Calculated properties

According to r²SCAN, TiSi2 (titanium disilicide) (P6222) (C40 structure, in shear on (0001) along [01-10], other stresses relaxed) has a d(Si–Si) (most elongated Si–Si bond, shear strain γ = 17.5%) of 2.682 Å, a d(Si–Si) (most elongated Si–Si bond, shear strain γ = 21%) of 2.754 Å, a d(Si–Si) (most elongated Si–Si bond, shear strain γ = 23.5%) of 2.821 Å, a d(Si–Si) (most elongated Si–Si bond, shear strain γ = 24.5%) of 2.855 Å, a d(Si–Si) (most elongated Si–Si bond, shear strain γ = 25.4%) of 2.890 Å and a d(Si–Si) (most elongated Si–Si bond, shear strain γ = 26.2%) of 2.931 Å.

At the PBEsol ΔSCF on r²SCAN+rVV10 geometries level, a Sb atom (in HIOSb; bonded to O and I, and to O of the surface) of the adsorbed product of the step O-SbI2* + H2O → O-SbI(OH)* + HI (earlier: SbI3 binds at O-H and loses I as HI) on α-cristobalite SiO2(101) surface with 4.9 single silanol groups per nm² (coverage 0.61 per nm²) (remark: its lab check passed, but had no case like this; its calibration, in a metal, may not carry over; the product may have lower forms; less sure, as electrons probably drifted into a level that the hole pulls down) shows a binding energy Eb of the antimony 3d5/2 level with respect to the vacuum level of the surface without adsorbates (calibrated to one measured line) of 536.73 eV.

According to LC-ωPBE-D3(BJ)/SMD//B3LYP-D4, H2O2/HCl oxidation of the Si-H bond in the SiGe cluster model SiH2(GeH3)-H, in water (3 further explicit waters, etchant at 1 mol/L, its parts already together, one-step oxidation) (remark: this method missed its lab check; the change with temperature is unreliable) has a log10 of the pseudo-first-order Eyring rate constant per bond in s⁻¹ at 80 °C and 1 mol/L preassociated etchant of -12.7.

According to rev-vdW-DF2, the SiHCl2/Rh(100) adsorption system has a d_min(Cl–Rh), adsorbate Cl to surface Rh of 2.48 Å, a d_min(Si–Rh), adsorbate Si to surface Rh of 2.27 Å, an intra-adsorbate Cl–Si bond length of 2.24 Å and an intra-adsorbate Si–H bond length of 1.49 Å.

At the HSE06 level, chlorine interstitial (Cl_i) in a-In-Ga-Zn-O with In:Ga:Zn = 1:2:1 (at a site where it rests at charge -1 as a chloride ion, with Cl bonded to Ga at 2.39 Å, Zn at 2.43 Å, Fermi level at the conduction band minimum, against ½Cl2) (remark: a learned potential made the glass; not checked against measurements; one site in one model; includes a lasting rearrangement of the glass) shows an E_form, charge state -1 of -0.73 eV.

At the HSE06//r²SCAN+rVV10 level, the reaction O(surface) + 2 HCl(g) → 2 Cl(surface) + H2O(g) on initially bare α-MoO3(010), after replacing 1.5 O per nm² by 2 Cl each (1.29 nm² cell) (remark: not checked against measurements; a rebuilt layer, which a real surface needn't reach; the slab may be too thin) shows a mean reaction energy between zero coverage and this coverage of 0.65 eV and a coverage-averaged reaction energy, 0.8 nm⁻² → this coverage of 0.38 eV.

At the ωB97M-V/SMD//B3LYP-D4 level, Si–N bond cleavage in the silicon nitride cluster model Si(NHSiH3)2(NH2)-NHSiH3 by HF with HCl in aqueous solution (3 further explicit waters, etchant at 1 mol/L, its parts already together, associative path) (remark: this method missed its lab check) shows an electronic energy ΔE of the prereaction complex referenced to the free reactants of -99.5 kJ/mol, an E_elec rel. to isolated reactants (TS1, Si-F formation/H transfer) of -89.4 kJ/mol, an Eel(INT1, adduct) − Eel(separated reactants) of -143.7 kJ/mol, an Eel(TS2, H transfer) − Eel(separated reactants) of -129.6 kJ/mol, an electronic energy of the addition intermediate Int2 relative to the separated-reactant asymptote of -168.7 kJ/mol and an electronic energy of the third intermediate (an adduct) with respect to the isolated reactants of -168.1 kJ/mol.

According to HSE06, a Ga–B defect pair (Ga_Mg–B_Mg) in periclase (magnesium oxide) (in its lowest form at each charge) (remark: not checked against measurements) has a relaxation volume in charge state +2 with the Fermi level at the valence band maximum of 2.9 Å³, an Ω_rel for q = +2 with EF at the conduction-band minimum of 23.5 Å³, a (dE_f/dε_∥)_min over orientations, (001) biaxial strain, tension positive, q = +2, EF = E_VBM of -47 meV/%, a (dE_f/dε_∥)_max over orientations, (001) biaxial strain, tension positive, q = +2, EF = E_VBM of -28 meV/%, a rate of change of the formation energy with uniaxial-stress tensile strain along [110], q = +2, Fermi energy at the valence band edge, lowest value over orientations of -43 meV/% and a strain coefficient of the formation energy (tension positive) for uniaxial loading along [110] with free lateral relaxation, most positive over orientations, charge +2, Fermi level at EV of 16 meV/%.